At the r2SCAN+rVV10 level, a surface Ru atom (bonded to H and 9 Ru; level with the adsorbate-free surface's top heavy atom; one of 3 alike) beside reacted W(NtBu)2(NMe2)2 (split into C10H24N3W (on Ru) and C2H6N (on Ru)) on pristine ruthenium (0001) substrate (coverage = 0.63/nm2) (remark: other products may be lower) shows a bond length Ru-H of 2.03 Å, a shortest bond length Ru-Ru of 2.55 Å and a longest bond length Ru-Ru of 2.75 Å.

According to r2SCAN+rVV10, a free-standing (-111) film of 5 cation layers cut from monoclinic (P21/c) Hf0.5Zr0.5O2 (Hf and Zr in alternate planes, with 5 H2O taken up on each face per 44 Å² cell) (remark: this method missed its lab check) has a surface energy (mean of both faces, relative to the crystal and free H2O at 0 K) of -0.69 J/m2 and an energy change from the bare film (per H2O taken up, negative if favorable) of -1.165 eV.